monoclinic Na3La2HoSe6 [C2/m, no. 12]
functional: r2SCAN+rVV10
electron band mass: 0.59 m_0

monoclinic K2AcBiS4 [P2/m, no. 10]
functional: r2SCAN+rVV10
effective electron mass in the b direction: 0.20 m_0
effective mass of conduction electrons along a direction inclined 19° to the reciprocal lattice vector a*: 1.0 m_0
electron effective mass m_e* at 19° from c: 2.4 m_0